First-principles data

- Ti grown pseudomorphically on Rh(111): DFT-PBEsol (remark: the same calculation in r2SCAN+rVV10 missed its lab check on wetting) energy cost per film atom of growing monolayer 1 from strain-free bulk metal (negative when wetting is favoured) -0.38 eV, ΔE_f (ML 2) per atom vs. unstrained bulk metal 0.07 eV, ΔE_f (ML 3) per atom vs. unstrained bulk metal 0.18 eV, surface energy change Δγ at 1 ML, with the film metal referenced to its bulk -0.98 J/m², energy released per atom on forming the first monolayer from free gas-phase atoms (positive if exothermic) 6.20 eV, energy change per atom on swapping the first monolayer with the substrate's outermost layer -0.96 eV
- thermal ALD of Mo on Mo(110) from MoO2(acac)2, then CH3CH(CH3)OH, doses: 10 Pa for 2 s then 100 Pa for 10 s, with 5 s purges, acac: acetylacetonate: a mean-field microkinetic model on rev-vdW-DF2 (worse than guessing on published processes) (remark: this model missed its lab check; the model has no sink for the precursor's carbon, so any that stays limits growth; no growth of Mo, with solid C favoured; that may be false, as this functional puts deposition too far uphill; not yet steady) net Mo deposition per ALD cycle at 400 °C 0.0054 atoms/nm²
- amorphous SiO2 with one OH group to six Si (modelled as Si36O75H6), one Ar atom, at one cell's lowest site, centred 3.19 Å from the nearest atom of the undisturbed glass, closest contact Ar to O 3.23 Å: r²SCAN+rVV10 (remark: not checked against measurements; the glass is a bond-switching model) E(host + dissolved gas) − E(host) − E(free gas) -0.25 eV, zero-point energy correction to the solution energy 0.01 eV
- gas-phase reaction Ta(vinyl)Cl4 → TaHCl4 + C2H2: r²SCAN-D4//PBE0-D3(BJ) (remark: not checked against measurements) reaction enthalpy at 298 K 185.7 kJ/mol
- diamond-cubic germanium in Fd-3m, As substitutional complexed with the F interstitial, at the measured lattice, charge 0, atom: As with 4 Ge at 2.48 to 2.67 Å, part of the defect: PBEsol ΔSCF on r²SCAN geometries (remark: such values missed their lab check; one k-point can split like atoms by about 0.3 eV; less sure, as charge may have moved towards the hole) As 3d core-level shift with respect to As_Ge in the +1 charge state -0.50 eV
- Ti(NMe2)4 adsorbed on Si(100)-(2×1), with one Cl on each dimer atom, coverage 0.85 per nm², intact: r²SCAN+rVV10 (remark: not checked against measurements; the gap nearly closes, so it's sensitive to the cell and method) E_ads (negative for stable adsorption) -0.60 eV
- a-SiO2 slab with 4.1 surface OH per nm², bis(cyclopentadienyl)cobalt adsorbed on a full inhibitor layer of bis(dimethylamino)dimethylsilane (bound by SiMe2(NMe2)2 + H* → SiC4H12N* + C2H7N; 2.1 per nm²), less one molecule per cell,, 1.45 nm² cell: HSE06-D3(BJ)//r²SCAN+rVV10 (remark: not checked against measurements; one patch of a glass that a learned potential made; the reference layer relaxed to a lower form; the slab has a lower form) molecular ΔE_ads (negative for binding) -0.75 eV
- cobalt disilicide, open [11-2] step on the (111) surface, fluorite structure, unreconstructed, terrace ending in a whole Si-Co-Si layer, one layer high, from the vicinal (132) surface with terraces 7.5 Å wide, second lowest-energy edge termination in PBEsol at midway chemical potentials, whose least coordinated atom is Si with 5 neighbours, stoichiometric, for the Si atom with 5 neighbours within 2.76 Å: DFT-PBEsol outward relaxation perpendicular to the vicinal surface relative to the bulk-terminated position -0.08 angstrom, mean bond-length relaxation (d − d_bulk)/d_bulk -2.1 %
- (0001) face of 4H-SiC with a single hydrogen atom on every outermost silicon, reaction Si-H* + BuSH → Si-SBu* + H2 (BuSH = butanethiol), 0.98 nm² cell: HSE06-D3(BJ)//r²SCAN+rVV10 (remark: r2SCAN+rVV10 missed its lab check on barriers; on the hexagonally stacked one of this polytype's two terraces) E_a from the adsorbed state 2.16 eV, transition-state energy referenced to the reactants at infinite separation 1.66 eV
- dissociation step [CoCl2(H2O)4]⁺ = [CoCl2(OH)(H2O)3] + H⁺ (aqueous): ωB97M-V/SMD//B3LYP-D4 with 12 explicit outer waters (remark: this method missed its lab check; the method's mean absolute error on like measurements is 1.6 log units; a species often fell apart among outer waters) acidity constant pK_a at 25 °C 6.6, standard Gibbs free energy change for the reaction at 25 °C 37.7 kJ/mol
- amorphous Ga2O3, Ga atom (bonded to 5 O; 2.92 Å from the defect) at interstitial H (charge -1; as H on metal; nearest metals Ga at 1.5 Å, Ga at 2.7 Å, Ga at 2.9 Å, Ga at 3.1 Å and Ga at 3.4 Å): HSE06 on r²SCAN geometries (remark: such values missed their lab check; a learned potential made the glass; usually not the lowest form at this charge) ⁷¹Ga QCC (C_Q) 23.0 MHz
- zinc-blende GaP in F-43m, Co on Ga's site, in its lowest form at each charge: DD-r²SCAN (remark: not checked against measurements) P_min (q = 0), lowest principal value of the elastic dipole tensor P_ij (P > 0 for expansion) -6.7 eV, P_2 (q = 0), elastic dipole tensor eigenvalue with P_1 ≤ P_2 ≤ P_3 (positive for expansion) -0.1 eV, P_1 in the 0 charge state (elastic dipole principal values ordered P_1 ≥ P_2 ≥ P_3, positive for dilatation of the crystal) -0.1 eV
- CH3C(C)CHC(ads) → CH2C(C)CHC(ads) + H(ads) on the Ru(0001) surface: harmonic transition-state theory on rev-vdW-DF2 (remark: this method missed its lab check on barriers) lg(k_fwd/s⁻¹) at 200 °C 6.0, lg(k_fwd/s⁻¹) at 300 °C 7.2, lg(k_fwd/s⁻¹) at 400 °C 8.0, log10 of the reverse rate coefficient in s⁻¹ per surface site at 300 °C, for unit coverages of the reacting species 5.9
- free-standing ZrO2 slab (parent phase: polar orthorhombic Pca21, orientation: (101), cation layers: 4), polar axis c, 1×2 cell, with 1 × (O²⁻ added on the positive face and O²⁻ taken off on the negative face) per 74 Å² cell: r²SCAN+rVV10 (remark: not checked against measurements; it may have no barrier to the lower form; only metastable) surface stress σ_s parallel to the 5.06 Å side of the cell (+ tensile, − compressive) -0.55 N/m, surface stress in the in-plane direction orthogonal to the 5.06 Å edge of the surface cell (positive values tensile) 5.29 N/m, shear surface stress abs(f_12) (axis 1 along the 5.06 Å lattice vector) 0.99 N/m
- HfSi in Pnma, stoichiometric crystal: PBEsol + transition-state theory with r²SCAN vibrations (remark: the same calculation in r2SCAN missed its lab check on diffusion in compounds; a lower path may exist) E_a(D_f.u., ∥ b, 300 °C) for net transport of whole formula units, non-tracer 5.76 eV, common logarithm of the b-axis net-transport diffusivity (not the tracer value) of whole formula units in cm²/s at 100 °C -77.6, common logarithm of the b-axis net-transport diffusivity (not the tracer value) of whole formula units in cm²/s at 300 °C -50.5, common logarithm of the b-axis net-transport diffusivity (not the tracer value) of whole formula units in cm²/s at 400 °C -42.9
- gas-phase reaction InH2(SiMe3) → InH + SiHMe3: PBE0-D3(BJ) (remark: not checked against measurements) enthalpy of activation, ΔH‡, at T = 298 K for one step 118.9 kJ/mol, entropy of activation at 298 K and 1 bar (one step) -26 J/(mol K)
- SiI2(CH3)2(ads) → SiI(CH3)2(ads) + I(ads) on the Cu(111) surface: harmonic transition-state theory on RPBE//rev-vdW-DF2 (remark: the reactant is unbound in this method, so this means little) lg(k_fwd/s⁻¹) at 200 °C 5.9, lg(k_fwd/s⁻¹) at 300 °C 7.1, lg(k_fwd/s⁻¹) at 400 °C 8.0
- wurtzite Al0.75Sc0.25N with Be on 4.17% of the cation sites and O on 4.17% of the anion sites, stress-free, one quasi-random Al34Sc12Be2N46O2 cell: r²SCAN+rVV10 average Z*_Born(Al) for directions perpendicular to c 2.61 e, mean BEC of Al along c 2.73 e, average Z*_Born(Sc) for directions perpendicular to c 2.96 e, mean BEC of Sc along c 3.27 e, average Z*_Born(Be) for directions perpendicular to c 1.76 e, mean BEC of Be along c 1.98 e
- amorphous In2O3, O atom (bonded to 3 In; to 4 In without the defect; 2.82 Å from the defect) at an O vacancy holding one H (charge +1; as H on metal; the missing O was bonded to 3 In; nearest metals In at 2.0 Å, In at 2.2 Å, In at 2.5 Å, In at 3.2 Å and In at 3.7 Å): DFT-r2SCAN (remark: not checked against measurements; a learned potential made the glass; without the cell's charged background, about 0.2 eV higher per unit of positive charge; with the core hole its sign may differ) initial-state ΔBE(O 1s) vs. the O mean in the defect-free film 0.06 eV, ΔE_B(O 1s, initial state) with respect to the same site in the defect-free cell -0.02 eV
- TiCl2 + Br⁺ + 2e⁻ channel in the electron ionization of gas-phase TiCl2Br: PBE0-D3(BJ)//ωB97X-D3(BJ) (remark: not checked against measurements) thermodynamic energy threshold E_thr at 0 K 15.56 eV
- oxygen vacancy (V_O) close to the interface between amorphous Al2O3 and amorphous InGaZnO4, 1.5 Å into the amorphous InGaZnO4 from interface 1, total charge +2, reaction: H in the O vacancy + H on a nearby anion → the vacancy + H2: HISS (remark: one path at one site in one model; not checked against measurements) activation energy of the forward reaction 1.44 eV
- zinc-blende gallium antimonide in F-43m, Zn interstitial: r²SCAN+rVV10 zinc Bader net charge at a total defect charge of +2 0.37 e, zinc Bader net charge at a total defect charge of 0 0.01 e
- a-In-Ga-O (cation ratio In:Ga = 1:5), O atom (bonded to 1 In and 2 Ga; 3.58 Å from the defect) at an O vacancy holding one H (charge +1; as H on metal; the missing O was bonded to 3 Ga; nearest metals Ga at 1.9 Å, Ga at 2.1 Å, Ga at 2.3 Å, In at 3.0 Å and Ga at 3.4 Å): LAK on r²SCAN geometries (remark: such values missed their lab check; a learned potential made the glass) ¹⁷O quadrupolar coupling constant C_Q 4.49 MHz
- beta-ZrSi in Cmcm: PBEsol + Boltzmann transport (remark: the same calculation in r2SCAN missed its lab check) electron-phonon resistivity at 373 K along [100] 17.1 uOhm cm, electrical resistivity due to phonon scattering at 373 K, current along b 16.7 uOhm cm, ρ_c(373 K), phonon-limited 13.4 uOhm cm, direction-averaged phonon-limited resistivity at 373 K 15.5 uOhm cm
- gaseous PdBr2: ωB97M-V//PBE0-D3(BJ) (remark: a ground state's spin is unsure) ground-state multiplicity 1
- amorphous InGaZnO_x (In/Ga/Zn molar ratio 5/1/6), O atom (bonded to 3 In and 1 Zn; 3.74 Å from the defect) at an O vacancy holding one H (charge +1; as H on metal; the missing O was bonded to 3 In; nearest metals In at 2.1 Å, In at 2.3 Å, In at 2.6 Å, In at 2.9 Å and In at 3.3 Å): HSE06 on r²SCAN geometries (remark: such values missed their lab check; a learned potential made the glass; the sign means little, as η is near 1) ¹⁷O quadrupolar coupling constant C_Q -2.14 MHz
- gas-phase reaction Mo(NtBu)2(StBu)2 → Mo(NtBu)2(StBu) + StBu: ωB97M(2)//PBE0-D3(BJ) (remark: not checked against measurements) reaction enthalpy for bond cleavage at 298 K 346.3 kJ/mol
- shorted VN/PbTiO3/VN ferroelectric capacitor (tetragonal P4mm film, all layers (001)-oriented), 17 cation planes thick, ending in PbO, rock-salt VN strained to fit the film, abrupt single-domain model: r²SCAN+rVV10 (remark: the same calculation in HSE06 missed its lab check; the electrode is strained by up to 5.3%; carriers spilled into the film in r2SCAN+rVV10, so barriers and fields reflect a pinned band edge, not the interface) n-type SBH (polarization away from the interface) -0.10 eV, Φ_n (P pointing toward the interface) -0.03 eV, p-type Schottky barrier with polarisation pointing away from the interface 2.16 eV, E_F − E_V at the interface that the polarisation points towards 2.08 eV
- wurtzite zinc(II) oxide in P63mc, F-on-O substitution complexed with a N-on-O substitution, charge +1, spin 1/2, about Cs symmetry, nucleus: N with 4 Zn at 1.91 to 2.04 Å, part of the defect and with the most spin: DFT-HSE06 isotropic hyperfine parameter A_iso of ¹⁴N 19.5 MHz, ¹⁴N anisotropic hyperfine constant b (A∥ = a + 2b) 31.6 MHz, ¹⁴N nuclear quadrupole coupling constant 5.48 MHz, asymmetry parameter η 0.04, net spin within the atom's Voronoi cell 0.685 electrons, N_s↑ − N_s↓ in the atom's PAW sphere 0.016 electrons
- β-Si3N4(0001) surface with OH and NH densities of 6.0 and 6.0 nm⁻², respectively, reaction O-H* + HfCp(OMe)3 → O-Hf(C5H5)(OMe)2* + MeOH (HfCp(OMe)3 = (cyclopentadienyl)trimethoxohafnium), 1.50 nm² cell, gas at 10 Pa: transition-state theory on optB88-vdW//r²SCAN+rVV10 (remark: not checked against measurements; the slab has a lower form) E_A (Arrhenius) for volatile product desorption at 250 °C 0.58 eV, lg(k_des/s⁻¹) for gaseous product desorption, T = 250 °C 11.9
- CaCu5-type YCu5, r2SCAN structure: LAK + Boltzmann transport with a constant mean free path (remark: not checked against measurements) transverse orbital magnetoresistance Δρ/ρ at Bλ = 100 T nm (averaged over three axes) 3.1 %, transverse orbital magnetoresistance Δρ/ρ at Bλ = 1000 T nm (averaged over three axes) 55 %, orbital Δρ/ρ (B ∥ I, three-axis average, Bℓ = 100 T nm) 1.4 %, orbital Δρ/ρ (B ∥ I, three-axis average, Bℓ = 1000 T nm) 20 %
- Ru/o-Hf0.5Zr0.5O2/Ru stack in short circuit ((111)-oriented Pca2_1 film, (0001)-oriented metal), 8 cation planes thick, ordered alloy, hcp Ru strained to fit the film, abrupt single-domain model, polarization counted from cubic fluorite: PBEsol with a finer k-mesh on r²SCAN+rVV10 geometries (remark: the same calculation in r2SCAN+rVV10 missed its lab check; includes any change in the interface's bonding) n-type SBH difference between polarization states (away from minus toward the electrode) -0.19 eV